DFT results

At the RPA@r2SCAN level, TaRuCoPt intermetallic in Pmmm shows an E_form of -0.43 eV per atom.